First-principles data

Task: estimate the r2SCAN+rVV10 result for Zn₃CoTe₅ (P3).
Answer: E_compound − E_competing phases 42 meV per atom and cohesive energy (E_coh) 2.88 eV atom⁻¹